At the r2SCAN+rVV10 level, CrHfTe4 (P2/m) shows an elastic constant (C46) of 5.9 GPa.
According to r2SCAN, Y3RuZn2 (P4/mmm) has an elastic constant (C11) of 134 GPa, an elastic constant (C12) of 57.0 GPa, an elastic constant (C13) of 54.8 GPa, an elastic constant (C33) of 103 GPa, an elastic constant (C44) of 42.2 GPa and an elastic constant (C66) of 43.4 GPa.
At the r2SCAN level, monoclinic Ir8Ni3 (C2/m, monoclinic) shows an elastic constant (C44) of 210 GPa, an elastic constant (C55) of 159 GPa, an elastic constant (C66) of 211 GPa, an elastic constant (C15) of -34.4 GPa, an elastic constant (C25) of 1.8 GPa and an elastic constant (C35) of 46.0 GPa.
At the r2SCAN level, tetragonal S4Zr5 (I4/m, tetragonal) shows an elastic constant (C16) of 14.3 GPa.
At the r2SCAN level, monoclinic Au3Ge2Sb2 (C2/m, monoclinic) shows an elastic constant (C44) of 9.4 GPa, an elastic constant (C55) of 16.1 GPa, an elastic constant (C66) of 21.4 GPa, an elastic constant (C15) of 3.2 GPa, an elastic constant (C25) of 8.2 GPa and an elastic constant (C35) of 3.7 GPa.
According to r2SCAN, Tm2CdS4 (Fd-3m) has an elastic constant (C11) of 94.7 GPa, an elastic constant (C12) of 60.1 GPa and an elastic constant (C44) of 33.5 GPa.
According to r2SCAN+rVV10, monoclinic C2H10N2O6P2Zn2 (P21/c, monoclinic) has an elastic constant (C46) of 7.9 GPa.
According to r2SCAN, monoclinic NNb3O7Sr (Cm, monoclinic) has an elastic constant (C46) of -1.1 GPa.